Simulation summary

* Ba2BiNbO6 in R-3, #148: r2SCAN mass that the first step takes up as CO2 3.3 %